First-principles data

Ge, Ti_Ge, overall spin moment 1 μB when the defect charge is -1, 2 μB when it is -2, metastable arrangement when it is -1 | DD-r2SCAN (remark: it has rearranged away from the named sites; a lower state was found; one charge would lose its carrier to a band; this level is far from its measurements; such barriers missed their lab check, and real ones can be far lower) | Eb (Marcus), electron capture, q = -1 0.12 eV | Marcus hole-capture barrier, q = -2 2.35 eV
m-HfO2, As_O, 4-fold Hf-coordinated O site, mean distance 2.20 Å, total magnetic moment 0 μB for q = +3 and 1 μB for q = +2, metastable configuration for q = +2 | DFT (r2SCAN) (remark: it has rearranged away from the named sites; one charge is never the lowest (negative U); the host also self-traps holes; from an extrapolated curve; such barriers missed their lab check, and real ones can be far lower) | Marcus hole-capture barrier, q = +2 0.24 eV
β-Si3N4, Pd_Si, total spin moment of 2 μB in the -2 charge state and 1 μB in the -3 charge state | hybrid DFT (HSE06) (remark: other motions may carry the capture; one vibration describes it poorly; such barriers missed their lab check, and real ones can be far lower) | Eb (Marcus), electron capture, q = -2 0.06 eV
Si, V_Si-H_i pair, total spin moment of 0 μB in the +1 charge state and 1 μB in the 0 charge state | hybrid DFT (HSE06) (remark: such barriers missed their lab check, and real ones can be far lower) | Marcus hole-capture barrier, q = 0 0.00 eV
alpha-Al2O3 (R-3c), interstitial Co, net spin 0 μB at charge -1 and 1 μB at charge -2 | HISS (remark: a lower electronic state was found; the carrier changes its orbital on the way; one vibration describes it poorly; from an extrapolated curve; such barriers missed their lab check, and real ones can be far lower) | Eb (Marcus), electron capture, q = -1 0.40 eV
monoclinic ZnGaInO4 (P2/m), Al_Ga-V_O pair, cation-ordered structure, O site coordinated by 1 Ga + 3 In, average distance 2.15 Å, total magnetic moment 1 μB for q = +1 and 0 μB for q = 0, metastable configuration for q = 0 | hybrid DFT (HSE06) (remark: one charge is never the lowest (negative U); the pair isn't bound at some charges; from an extrapolated curve; such barriers missed their lab check, and real ones can be far lower) | Eb (Marcus), electron capture, q = +1 0.13 eV | Marcus hole-capture barrier, q = 0 1.19 eV
alpha-quartz SiO2, Os_Si, overall spin moment 0 μB when the defect charge is 0, 1 μB when it is -1, metastable arrangement when it is -1 | hybrid DFT (HSE06) (remark: the spin is unsure; a lower electronic state was found; the carrier changes its orbital on the way; such barriers missed their lab check, and real ones can be far lower) | Eb (Marcus), electron capture, q = 0 0.09 eV | Marcus hole-capture barrier, q = -1 1.81 eV
zinc-blende Si0.5Ge0.5, Ga_Si-V_Si pair, ordered compound, not a random alloy, M_tot(q = +1) = 0 μB, M_tot(q = 0) = 1 μB | HISS (remark: the same atoms are lower as another defect; such barriers missed their lab check, and real ones can be far lower) | Eb (Marcus), electron capture, q = +1 1.94 eV | hole capture barrier Eb (classical, CCD, initial charge state q = 0) 0.10 eV | Marcus hole-capture barrier, q = 0 0.05 eV
monoclinic ZrO2 (P21/c), W_Zr, total spin moment of 1 μB in the +1 charge state and 2 μB in the 0 charge state | DFT (r2SCAN) (remark: the host also self-traps holes; such barriers missed their lab check, and real ones can be far lower) | Marcus hole-capture barrier, q = 0 1.20 eV
4H-SiC, Co_Si, at a hexagonal (h) Si lattice site, total spin moment 1 μB in the 0 charge state and 2 μB in the -1 charge state, a metastable rather than ground state in the -1 charge state | HISS (remark: such barriers missed their lab check, and real ones can be far lower) | Marcus hole-capture barrier, q = -1 0.77 eV
sinoite (Si2N2O), V_N, total spin moment of 0 μB in the +1 charge state and 1 μB in the 0 charge state | DFT (r2SCAN) (remark: the same atoms are lower as another defect; such barriers missed their lab check, and real ones can be far lower) | Eb (Marcus), electron capture, q = +1 0.70 eV | hole capture barrier Eb (classical, CCD, initial charge state q = 0) 0.32 eV | Marcus hole-capture barrier, q = 0 0.18 eV
GaN, Ru_i, overall spin moment 1 μB when the defect charge is +1, 0 μB when it is 0, metastable arrangement when it is 0 | DFT (r2SCAN) (remark: one charge is never the lowest (negative U); one charge would lose its carrier to a band; from an extrapolated curve; such barriers missed their lab check, and real ones can be far lower) | Eb (Marcus), electron capture, q = +1 0.37 eV | hole capture barrier Eb (classical, CCD, initial charge state q = 0) 0.79 eV | Marcus hole-capture barrier, q = 0 0.49 eV
hexagonal La2O3 (P-3m1), V_O, 4-fold La-coordinated O site, mean distance 2.39 Å, total magnetic moment 0 μB for q = +2 and 1 μB for q = +1, metastable configuration for q = +1 | hybrid DFT (HSE06) (remark: such barriers missed their lab check, and real ones can be far lower) | Eb (Marcus), electron capture, q = +2 0.03 eV
monoclinic Ga2O3, Cr_Ga, Ga site type: 4 × O at mean 1.84 Å, spin polarization 0 μB at q = +3 and 1 μB at q = +2 | DFT (r2SCAN) (remark: a lower electronic state was found; one charge would lose its carrier to a band; such barriers missed their lab check, and real ones can be far lower) | Eb (Marcus), electron capture, q = +3 1.18 eV